crystal, case, functional, remark, result
"W-doped SnO2 (P42/mnm, 3.12% of Sn sites substituted, 8.6×10²⁰ cm⁻³)", "periodic neutral impurities, r2SCAN lattice of the undoped host", r²SCAN, not checked against measurements, Δ(E_F − E_CBM) on switching on spin-orbit coupling for the pristine host in the rigid-band approximation (RBA) at the same n-type carrier density -0.001 eV
SnO2 (P42/mnm) with a substitutional bromine concentration of 1.7×10²¹ cm⁻³ (3.12% of the oxygen positions), "periodic array of neutral dopants, at the undoped r2SCAN lattice, site symmetry m", r²SCAN, "not checked against measurements; another form is close in energy, and other methods may prefer it", Δ(E_F − E_CBM) on switching on spin-orbit coupling for the pristine host in the rigid-band approximation (RBA) at the same n-type carrier density -0.001 eV
"MoSe2 (2H polytype, P63/mmc) containing 5.0×10²⁰ P atoms per cm³ on 1.56% of its Se lattice sites", "charge-neutral periodic doped supercell of the layered bulk, at the pristine r2SCAN+rVV10 lattice parameters", r²SCAN on r²SCAN+rVV10 geometries, not checked against measurements, "change in the hole Fermi energy due to spin-orbit coupling (measured down from the valence band edge, rigid-band undoped host, same hole count) 0.002 eV"
silicon-doped P6₃mc GaN with 1.39% substitution on the gallium sublattice (6.1×10²⁰ dopant atoms/cm³), "periodic neutral impurities, r2SCAN lattice of the undoped host", r²SCAN, not checked against measurements, Δ(E_F − E_CBM) on switching on spin-orbit coupling for the pristine host in the rigid-band approximation (RBA) at the same n-type carrier density 0.000 eV